Computed values

We ran HSE06 on r2SCAN+rVV10 geometries on a vertical heterostructure of one GaS monolayer on one polar α-In2Se3-type Ga2Te3 monolayer (cells: 2×2 on √3×√3, twist: 30°, polar layer: strained to match, dipole away from GaS, sixfold side at the interface) (remark: not checked against measurements) and found that its E_CBM(GaS) − E_CBM(polar layer) is 1.253 eV and its EC of GaS relative to E_vac on the polar-layer side of the stack is -2.712 eV.